{"formula": "SrCaRhGa", "sg": "R3m", "xc": "DFT (r2SCAN)", "DOS near EF (about ±0.2 eV) [states/eV per atom]": 0.669, "avg. Fermi velocity vF [10⁵ m/s]": 4.683, "direction-averaged ωp [eV]": 4.093, "Drude plasma frequency for light polarized in the basal plane [eV]": 4.358, "Drude ħω_p (c-axis component) [eV]": 3.503, "direction-averaged ρλ [10⁻¹⁶ Ω m²]": 16.34}
{"formula": "ZnNiP", "sg": "I4/mmm", "xc": "PBEsol+DMFT", "max. long-lived d moment (PM state) [μB]": 0.039, "max. instantaneous d moment [μB]": 0.950, "quasiparticle mass enhancement factor m*/mb": 1.134}
{"formula": "Ba₂PtAgN", "sg": "P4/mmm", "xc": "DFT (r2SCAN)", "mass density [g/cm3]": 7.606, "average nearest-neighbor distance ⟨dNN⟩ [angstrom]": 2.623, "lattice parameter a [angstrom]": 5.804, "c-axis lattice parameter [angstrom]": 3.835, "mean Pt-site bond distance (CN = 2) [angstrom]": 1.917}
{"formula": "BaSr₃Br₄I₄", "sg": "I4mm", "xc": "DFT-PBEsol", "Voigt–Reuss–Hill shear modulus [GPa]": 9.42, "isotropic Young's modulus in the Voigt–Reuss–Hill (VRH) scheme [GPa]": 25.40, "largest normal-mode wavenumber at the simulation cell's Brillouin-zone center [cm-1]": 152.2, "ν_VRH": 0.349, "longitudinal sound velocity vl (polycrystalline) [km/s]": 2.858, "vt (polycrystal) [km/s]": 1.377}